Computed values

When a Zn atom (bonded to 4 O; 3.01 Å from the defect) at interstitial H (charge -1; as H on metal; nearest metals In at 1.8 Å, Zn at 2.2 Å, Zn at 2.5 Å, In at 2.7 Å and In at 3.0 Å) in amorphous In-Zn-O with In:Zn = 2:1 is calculated with r2SCAN (remark: not checked against measurements; a learned potential made the glass; usually not the lowest form at this charge; includes a lasting rearrangement of the glass; without the cell's charged background, about 0.2 eV higher per unit of positive charge; with the core hole its sign may differ), the initial-state Zn 1s binding-energy shift (relative to its element's mean in the defect-free film) is 0.03 eV and the initial-state Zn 1s binding-energy shift (relative to the same atom without the defect) is 0.03 eV.
When a Zn atom (bonded to 4 O; 2.52 Å from the defect) at interstitial H (charge +1; as a hydroxyl; nearest metals Zn at 2.5 Å, In at 2.6 Å, Zn at 2.6 Å, Zn at 2.6 Å and In at 3.0 Å) in amorphous In-Zn oxide (In:Zn = 1:2) is calculated with r2SCAN (remark: not checked against measurements; a learned potential made the glass; includes a lasting rearrangement of the glass; without the cell's charged background, about 0.2 eV higher per unit of positive charge; with the core hole its sign may differ), the initial-state Zn 1s binding-energy shift (relative to its element's mean in the defect-free film) is -0.34 eV and the initial-state Zn 1s binding-energy shift (relative to the same atom without the defect) is 0.09 eV.
When a Zn atom (bonded to 5 O; 3.44 Å from the defect) at an O vacancy (charge 0; the missing O was bonded to 1 Ga and 3 Zn; nearest metals Ga at 1.4 Å, Zn at 1.7 Å, Zn at 2.0 Å, Zn at 2.3 Å and Zn at 3.4 Å) in amorphous Ga-Zn-O with Ga:Zn = 1:5 is calculated with r2SCAN (remark: not checked against measurements; a learned potential made the glass; with the core hole its sign may differ), the initial-state Zn 1s binding-energy shift (relative to its element's mean in the defect-free film) is -0.54 eV and the initial-state Zn 1s binding-energy shift (relative to the same atom without the defect) is -0.09 eV.
We ran r2SCAN on a Zn atom (bonded to 5 O; 3.86 Å from the defect) at an O vacancy holding one H (charge +1; as H on metal; the missing O was bonded to 4 Zn; nearest metals Zn at 1.9 Å, Zn at 2.0 Å, Zn at 2.1 Å, Zn at 2.1 Å and Zn at 3.5 Å) in amorphous In-Zn-O with In:Zn = 1:5 (remark: not checked against measurements; a learned potential made the glass; without the cell's charged background, about 0.2 eV higher per unit of positive charge; with the core hole its sign may differ) and found that its initial-state Zn 1s binding-energy shift (relative to its element's mean in the defect-free film) is -0.65 eV and its initial-state Zn 1s binding-energy shift (relative to the same atom without the defect) is -0.14 eV.
We ran r2SCAN on a Zn atom (bonded to 3 O; to 4 O without the defect; 1.54 Å from the defect) at an O vacancy (charge 0; the missing O was bonded to 2 Ga and 2 Zn; nearest metals Ga at 1.5 Å, Zn at 1.5 Å, Ga at 1.9 Å, Zn at 2.9 Å and Ga at 3.5 Å) in amorphous Ga-Zn-O with Ga:Zn = 1:2 (remark: not checked against measurements; a learned potential made the glass; with the core hole its sign may differ) and found that its initial-state Zn 1s binding-energy shift (relative to its element's mean in the defect-free film) is 0.89 eV and its initial-state Zn 1s binding-energy shift (relative to the same atom without the defect) is 0.22 eV.
We ran r2SCAN on a Zn atom (bonded to 4 O; 2.82 Å from the defect) at interstitial H (charge -1; as H on metal; nearest metals Zn at 1.6 Å, Zn at 1.7 Å, Zn at 2.8 Å, Zn at 2.8 Å and Ga at 2.9 Å) in amorphous 1:3:6 indium-gallium-zinc oxide (remark: not checked against measurements; a learned potential made the glass; usually not the lowest form at this charge; includes a lasting rearrangement of the glass; without the cell's charged background, about 0.2 eV higher per unit of positive charge; with the core hole its sign may differ) and found that its initial-state Zn 1s binding-energy shift (relative to its element's mean in the defect-free film) is 0.28 eV and its initial-state Zn 1s binding-energy shift (relative to the same atom without the defect) is 0.05 eV.